Computed values

Crystal	Space group	System	Functional	Ru Mössbauer isomer shift with respect to ruthenium metal [mm/s]	Signed quadrupole coupling constant (QCC) of Ru [mm/s]	Electric field gradient V_zz at Ru [×10²¹ V/m²]	Ru quadrupolar asymmetry parameter η_Q
MoRuRhIr	Pmmm	99Ru Mössbauer spectrum	r²SCAN	-0.06	-0.16	-2.03	0.62
Y2Ru3Al	P63/mmc	99Ru Mössbauer spectrum	r²SCAN	0.02	-0.48	-6.14	0.80
RuCr2V3	P4/mmm, No. 123	99Ru Mössbauer effect	r²SCAN	0.14	-0.16	-2.10	0.00
Al9Ru2Ca	P6/mmm, No. 191	99Ru Mössbauer effect	r²SCAN	-0.34	0.56	7.19	0.00
RuFeLaGe2	I-4m2, No. 119	99Ru Mössbauer effect	r²SCAN	-0.43	-0.12	-1.58	0.26
Ru2NbTaLa	I-4m2, No. 119	99Ru Mössbauer effect	r²SCAN	0.40	-0.75	-9.71	0.09
RuSbPo	P2_1/c, No. 14	99Ru Mössbauer effect	r²SCAN	-0.58	-0.48	-6.15	0.37
Al10Ru2Gd	Cmcm, No. 63	99Ru Mössbauer effect	r²SCAN	-0.34	0.16	2.05	0.31